compound  space group  system  method  remark  result
Pt3S2  R32  -  r²SCAN-L  -  density of states within about 0.2 eV of the Fermi level 0.386 states/eV per atom
RuCoAl  Cmcm  ε_biax = +0.8% in the (001) plane  PBEsol+DMFT  -  largest lasting moment of a d shell in the paramagnet 1.196 μB; largest instantaneous moment of a d shell 1.741 μB; mass enhancement of the quasiparticles 2.708
FrRbAg2Te2  C2/m  -  HSE06  -  lattice constant a 8.394 Å; lattice constant b 4.849 Å; lattice constant c 11.00 Å; density 5.779 g/cm³; mean distance to the nearest neighbour 3.172 Å; mean distance from Ag to its 3 nearest neighbours 2.799 Å
NbMo5  P2/m  -  HSE06  -  calculated band gap 0.00 eV
Pb5S4Te  R-3m  ε_biax = -2% in the (11-20) plane  HSE06  without LO-TO splitting  highest zone-center phonon frequency 239 cm⁻¹
Ti4Si2CN  P-3m1  -  LDA  -  formation energy -1.21 eV per atom
CsRb2ReO4  I-4  ε_biax = +0.8% in the (001) plane  PBEsol  -  lowest optical phonon at the zone centre (negative if imaginary) 52.38 cm⁻¹; mean electronic relative permittivity 3.318; long-wavelength refractive index (mean over directions) 1.822; birefringence (extraordinary less ordinary index) -0.042
stannite Cu2MnSnSe4  I-42m  +2% biaxial strain in the (001) plane, other dimensions held  optB88-vdW  -  density of states within about 0.2 eV of the Fermi level 0.135 states/eV per atom; spin polarisation near the Fermi level 19.22 %; largest spin moment on one atom 4.157 μB